DFT results

monoclinic Ge8SSe7 (#6), As_Se (site 3 of 5), sublattice concentration 1/14
functional: r2SCAN+rVV10
substitution energy: 1.33 eV

TaSe2 (P-6m2), Ga substituting for Ta (site 3 of 3), 1 in 12
functional: r2SCAN+D3(BJ)
substitution energy: 2.66 eV

orthorhombic Cu2ZnSiS2Te2 (#42), As_S, sublattice concentration 1/8
functional: DFT-PBEsol
substitution energy: 1.08 eV

trigonal Sr3Ga3Ge2TaO14 (#150), Al_Ge, sublattice concentration 1/4
functional: TM
remark: doubtful: it includes the strain energy of another functional's geometry
substitution energy: -0.45 eV

tetragonal titanium tantalum nitride (Ti4TaN4) (#87), W_Ti, sublattice concentration 1/16
functional: DFT-HSE06
substitution energy: 2.91 eV

trigonal Hf5ZrC4N2 (#156), S_C (site 1 of 4), sublattice concentration 1/16
functional: DFT-r2SCAN
substitution energy: 1.17 eV

hexagonal intermetallic La3Pt2In3 (#189), Gd_La, sublattice concentration 1/9
functional: DFT-PBEsol
substitution energy: -0.10 eV

Cu2ZnSnSe4 (I-42m), Li substituting for Cu, 1 in 10
functional: MACE-MPA-0 (machine-learned potential)
substitution energy: -1.67 eV

chalcopyrite AgGaS2 (I-42d), Ru substituting for Ga, 1 in 10
functional: MACE-MPA-0 (machine-learned potential)
substitution energy: 2.50 eV

triclinic bismuth bromide (BiBr) (#2), Sn_Bi (site 3 of 4), sublattice concentration 1/16
functional: HSE06+D3(BJ)
remark: doubtful: it includes the strain energy of another functional's geometry
substitution energy: 0.89 eV

triclinic Zn7S5Te2 (#1), Sb_S (site 3 of 5), sublattice concentration 1/10
functional: mBEEF
remark: doubtful: it includes the strain energy of another functional's geometry
substitution energy: 2.89 eV

rhombohedral LaAlO3 (R-3c), K substituting for La, 1 in 8
functional: optB86b-vdW
remark: doubtful: it includes the strain energy of another functional's geometry
substitution energy: 8.03 eV

Li2CuAs (P-3m1), Na substituting for Li, 1 in 36
functional: r2SCAN+SOC
remark: doubtful: it includes the strain energy of another functional's geometry
substitution energy: 0.71 eV

chalcopyrite ZnSnAs2, Sc_Zn, sublattice concentration 1/8
functional: r2SCAN+rVV10+SOC
substitution energy: -0.41 eV

orthorhombic intermetallic LaPd4Al (#65), Hf_La, sublattice concentration 1/6
functional: DFT-PBEsol
substitution energy: 1.71 eV

α-Ga2O3, Nb_Ga, sublattice concentration 1/16
functional: DFT-PBEsol
substitution energy: 0.93 eV

Cu2Al3 (P-3m1), Fe substituting for Al (11-fold site), 1 in 18
functional: PET-OMat-S (machine-learned potential)
substitution energy: 0.35 eV

monoclinic scandium indium gallium nitride (Sc2In3GaN6) (#8), As_N (site 6 of 6), sublattice concentration 1/24
functional: r2SCAN+rVV10
substitution energy: 4.17 eV

L12 VRh3, Sb_Rh, sublattice concentration 1/24
functional: PET-MAD-S 1.6 (machine-learned potential)
substitution energy: 0.64 eV

monoclinic Ge2Sb2SeTe4 (#8), Pb_Sb (next to 2 Se and 4 Te), sublattice concentration 1/8
functional: DFT-HSE06
remark: doubtful: it includes the strain energy of another functional's geometry
substitution energy: -0.45 eV

tetragonal zirconium titanium vanadium carbide (Zr2Ti3VC6) (#123), Ta_Zr, sublattice concentration 1/8
functional: DFT-HSE06
substitution energy: -0.58 eV

monoclinic In4Al2NP5 (#6), Si_P (site 4 of 5), sublattice concentration 1/10
functional: r2SCAN+D3(BJ)-ATM
substitution energy: 2.09 eV

rhombohedral Bi2Se3, Te_Se (6-fold site), sublattice concentration 1/21
functional: DFT (LDA)
remark: doubtful: it includes the strain energy of another functional's geometry
substitution energy: 0.56 eV

Sr3Au2Al7 (C2/m), Hg substituting for Al (7-fold site), 1 in 21
functional: MACE-MPA-0 (machine-learned potential)
substitution energy: 0.13 eV

La3Pt3Ge (P-1), Zn substituting for Ge, 1 in 4
functional: DFT-r2SCAN
substitution energy: 0.39 eV

tetragonal lanthanum zinc nitride (La2ZnN2) (#139), O_N, sublattice concentration 1/10
functional: DFT-r2SCAN
substitution energy: -3.24 eV

trigonal molybdenum nitride (MoN) (#159), Zr_Mo (site 1 of 2), sublattice concentration 1/16
functional: MACE-MPA-0 (machine-learned potential)
substitution energy: -1.25 eV

rhombohedral LiSbF6 (#148), Hg_Li, sublattice concentration 1/4
functional: DFT-r2SCAN
remark: doubtful
substitution energy: 5.96 eV

Fe5Al8 (I-43m), Zn substituting for Fe (13-fold site), 1 in 10
functional: DFT-HSE06
remark: doubtful
substitution energy: 0.22 eV

rock-salt GaTe, Se_Te, sublattice concentration 1/16
functional: DFT-HSE06
substitution energy: -0.17 eV

orthorhombic barium palladium zinc germanide (Ba2PdZn4Ge3) (#21), In_Zn (site 1 of 3), sublattice concentration 1/12
functional: DFT-HSE06
remark: doubtful: it includes the strain energy of another functional's geometry
substitution energy: 0.09 eV

NiBiF5 (C2/c), Sn substituting for Bi, 1 in 4
functional: DFT-PBEsol
remark: not the ground state
substitution energy: 0.50 eV